Calculated properties

1T-TiTe2 (P-3m1) by the bands' velocities (r2SCAN, with PBEsol's spin-orbit correction) → plasma energy in r2SCAN, with any correction for spin-orbit coupling 2.25 eV
monoclinic In$_4$ScS$_6$ (C2/m) by DFT (PBEsol) → shear modulus 24 GPa, Young's modulus 63 GPa
hexagonal GaZnDy (P6$_3$/mmc) by DFT (r2SCAN) → volume 19.8 Å³ per atom
Pd5InAs (P4/mmm) by DFT (r2SCAN) → density 10.59 g/cm³, energy above competing phases -44 meV/atom, cohesive energy 4.21 eV/atom, states at Fermi level 0.15 per eV per atom
Ba3Sc2IrO9 (P-3m1) by DFT (r2SCAN) → lowest optical vibration 64 cm⁻¹
Sc2AsTe (P63/mmc) by DFT (PBEsol) → shear modulus 53 GPa, Young's modulus 131 GPa
monoclinic Si$_{13}$F$_{42}$ (Pm) by hybrid DFT (HSE06) → calculated least direct gap 3.13 eV, density 1.76 g/cm³, energy above competing phases 51 meV/atom
trigonal CoTe$_5$ (P-3m1) by r2SCAN+rVV10 → bulk modulus 39 GPa
rock salt lead(II) selenide by a fit to the RPA's screening (on r2SCAN's bands) → inverse range of the screening 1.18 Å⁻¹
tetragonal ordered Cu$_2$Hg$_{0.2}$Zn$_{0.8}$GeTe$_4$ (I-4), temperature: 300 by Boltzmann equation in PET-MAD, on a structure that the potential relaxed and DFT didn't → mean lattice thermal conductivity at 300 K by the Boltzmann equation in a learned potential 3.69 W/(m K), lattice thermal conductivity in its best direction at 300 K by the Boltzmann equation in a learned potential 3.71 W/(m K), lattice thermal conductivity in its worst direction at 300 K by the Boltzmann equation in a learned potential 3.64 W/(m K), ratio of the best direction's lattice thermal conductivity to the worst's at 300 K by the Boltzmann equation in a learned potential 1.02, mean lattice thermal conductivity with one isotope of each element at 300 K by the Boltzmann equation in a learned potential 3.73 W/(m K), mean width of the phonons, as a share of their frequency, at 300 K by the Boltzmann equation in a learned potential 1.30 %
tetragonal SnAu$_3$Mg$_6$ (P4/mmm) by DFT (PBEsol) → formation energy -0.40 eV per atom
monoclinic CuTlO (C2/c) by r2SCAN+U → density 7.32 g/cm³, energy above competing phases 36 meV/atom